DFT results

r²SCAN predicts that Au3In2Sb [Cmcm] has an imaginary part of the interband dielectric function at 3 eV of 8.1 and an imaginary part of the interband dielectric function at 5 eV of 4.2.
r²SCAN predicts that Ta5NiRu6 [Immm] has an imaginary part of the interband dielectric function at 3 eV of 31 and an imaginary part of the interband dielectric function at 5 eV of 16.
r²SCAN gives cubic MgInF6 [Fm-3m] an imaginary part of the interband dielectric function at 3 eV of 0.01 and an imaginary part of the interband dielectric function at 5 eV of 0.00.
r²SCAN gives orthorhombic SrLaGaGe [Amm2] an imaginary part of the interband dielectric function at 3 eV of 12 and an imaginary part of the interband dielectric function at 5 eV of 8.1.
r²SCAN gives tetragonal WMnIr2 [I4/mmm] an imaginary part of the interband dielectric function at 0.5 eV of 46, an imaginary part of the interband dielectric function at 0.75 eV of 44, an imaginary part of the interband dielectric function at 1 eV of 42, an imaginary part of the interband dielectric function at 1.25 eV of 41, an imaginary part of the interband dielectric function at 1.5 eV of 30 and an imaginary part of the interband dielectric function at 2 eV of 32.
r²SCAN predicts that cubic ZrTaNb2 [Fm-3m] has an imaginary part of the interband dielectric function at 3 eV of 17 and an imaginary part of the interband dielectric function at 5 eV of 16.
r²SCAN gives tetragonal NiCu4Zn4 [I4/mmm] an imaginary part of the interband dielectric function at 0.5 eV of 38, an imaginary part of the interband dielectric function at 0.75 eV of 13, an imaginary part of the interband dielectric function at 1 eV of 6.0, an imaginary part of the interband dielectric function at 1.25 eV of 7.1, an imaginary part of the interband dielectric function at 1.5 eV of 11 and an imaginary part of the interband dielectric function at 2 eV of 12.
r²SCAN predicts that RhZn3 [I4/mmm] has an imaginary part of the interband dielectric function at 0.5 eV of 18, an imaginary part of the interband dielectric function at 0.75 eV of 29, an imaginary part of the interband dielectric function at 1 eV of 37, an imaginary part of the interband dielectric function at 1.25 eV of 27, an imaginary part of the interband dielectric function at 1.5 eV of 13 and an imaginary part of the interband dielectric function at 2 eV of 10.